First-principles data

BaTiO3 (001) (P4mm), tetragonal perovskite structure, 16.5 Å slab, relaxed in the 1×1 cell, cut between atomic planes 1.97 Å apart, with O outermost on one side and Ba on the other, on the side cut with O outermost, for the outermost O atom by DFT-r2SCAN (remark: in r2SCAN the structure is unstable, or nearly so, even before it's strained; may depend on the slab's thickness) → outward displacement from the ideal bulk position -0.08 angstrom, magnitude of the lateral shift from the unrelaxed bulk position 0.12 angstrom, partial charge from Bader analysis -1.18 e, shortest O-Ti interatomic distance 1.844 angstrom